Computed values

With r2SCAN, we obtain for Na2RuBr6 (R-3) (remark: doubtful: it includes the strain energy of another functional's geometry) an E_f of -1.11 eV atom⁻¹. Calculations on CaBiS2Br (C2/m) with r²SCAN+D3(BJ) yield an E_f of -1.52 eV atom⁻¹. Calculations on SnZn3Se4 (R3m) with optB88-vdW (remark: doubtful: it includes the strain energy of another functional's geometry) yield an E_f of -0.56 eV atom⁻¹. Calculations on SnGe2SiO8 (Cmmm) with PBEsol yield an E_f of -1.95 eV atom⁻¹.